ordered PbSe0.25Te0.75 in Pmmm, orthorhombic, Bi_{Pb} center (site 2 of 3), 1 in 16 | DFT-r2SCAN | lattice parameter a: 4.555 Å | b: 6.453 Å | unit-cell parameter c: 9.113 Å | ⟨d_NN⟩ (dopant site, 6-fold coordination): 3.151 Å | relative change in volume per atom: -0.269 %
(100) CsPb2F5 surface in I4/mmm, tetragonal, 4.7 Å film | DFT-r2SCAN (remark: doubtful: the cells may differ in a second way, such as a distortion that only some of them made, so their differences needn't come from the stated change) | surface energy γ: 0.14 J/m2
Ba2Ti13O22 in Cmce, orthorhombic, F_{O} center (site 5 of 7), 1 in 44 | DFT-HSE06 (remark: doubtful: the cell isn't fully relaxed) | ΔE_sub: 0.74 eV
Mg3MnO4 in I4/mmm, (100) surface, 6.4 Å film | HSE12 (remark: not the ground state; doubtful: this k-mesh is coarse for a metal) | VBM depth below vacuum: 3.87 eV
(001) ZrSnO4 surface in C2/c, monoclinic, 7.6 Å film | HISS | conduction band minimum below the vacuum level: 3.13 eV
TaAgS2 in P63/mmc, (10-10) surface, 5.7 Å film | DFT-PBEsol | surface energy γ: 1.12 J/m2
(100) SrPdCuGe2 surface in I-4m2, tetragonal, 8.6 Å film | DFT-PBEsol | DOS near E_F (about ±0.2 eV): 0.592 states/eV per atom
MgV4O10 in P-1, neutral V vacancy (6-fold site), 30-atom cell | DFT-HSE06 | average nearest-neighbor outward relaxation at the defect site: 0.289 Å | maximum host-atom displacement: 0.744 Å
ZrCl2Br2 in P2/c, monoclinic | PET-MAD-S 1.6+D3(BJ) (machine-learned potential) | B_0: 13 GPa
Mn3Pt12Ga in P4/mmm, tetragonal | MACE-MPA-0 (machine-learned potential) | shear modulus (VRH average): 81.23 GPa | E_VRH: 217.8 GPa | single-crystal elastic constant C11: 306.1 GPa | single-crystal elastic constant C12: 190.0 GPa | single-crystal elastic constant C13: 189.6 GPa | single-crystal elastic constant C33: 301.3 GPa
A15 V3Pt in Pm-3n, cubic, Hf_{V} center, 4.17% Hf | DFT-HSE06 | DOS near E_F (about ±0.4 eV): 0.735 states/eV per atom
ZrTi3PdAu in I4/mmm, tetragonal | DFT-HSE06 (remark: doubtful: it relaxed to a cell whose proportions differ from the given one's by over 8%) | theoretical VBM–CBM gap: 0.00 eV
Y2IrRh in Fm-3m, cubic, Au_{Ir} center, 1 in 8 | optB88-vdW | DOS near E_F (about ±0.4 eV): 0.442 states/eV per atom
Y2PdGa in Fm-3m, cubic | DFT-r2SCAN | lattice parameter a: 7.088 Å | density: 6.601 g cm⁻³ | ⟨d_NN⟩: 3.069 Å | shortest interatomic distance: 3.069 Å
Sr5Ca in P-62m, hexagonal | DFT-r2SCAN | formation energy: 0.01 eV/atom
LiO3 in Imm2, (010) surface, 9.9 Å film | DFT-r2SCAN | DOS near E_F (about ±0.2 eV): 0.192 states/eV per atom
CaAg6In6 in C2/m, monoclinic, neutral Va_{In} center (site 2 of 3), 26-atom cell | SOGGA | DOS near E_F (about ±0.4 eV): 0.371 states/eV per atom
Mg15AuC24 in Cm | DFT-r2SCAN | lattice parameter a: 12.00 Å | b: 9.304 Å | unit-cell parameter c: 7.913 Å
(10-10) NaHoS2 surface in R-3m, rhombohedral, 4.5 Å film | DFT-PBEsol (remark: not the ground state) | surface energy γ: 0.79 J/m2
(100) Pd4Sn surface in Fdd2, orthorhombic, 9.6 Å film | DFT-HSE06 (remark: doubtful: the cells may differ in a second way, such as a distortion that only some of them made, so their differences needn't come from the stated change) | DOS near E_F (about ±0.2 eV): 0.363 states/eV per atom
Mg2Cd2PdPtCu6 in R3m | DFT-r2SCAN | density: 8.880 g cm⁻³ | ⟨d_NN⟩: 2.609 Å | lattice parameter a: 4.892 Å | unit-cell parameter c: 25.88 Å | average bond length from Mg to its 16 closest atoms: 2.978 Å | average bond length from Cd to its 16 closest atoms: 2.979 Å
La4InTe3 in I4/mmm | HISS | DOS near E_F (about ±0.4 eV): 0.312 states/eV per atom
monoclinic Ba2BiSbO6 | HISS | theoretical lowest direct band-gap energy E_dir: 4.588 eV
Cd3Hg3Zn2Se8 in Cmm2, orthorhombic, Sb_{Se} center (next to 2 Cd, 1 Hg and 1 Zn), 1 in 16 | DFT-r2SCAN | theoretical widest band gap in the vicinity of the Fermi level: 0.206 eV | theoretical ε(lowest unoccupied) − ε(highest occupied): 0.000 eV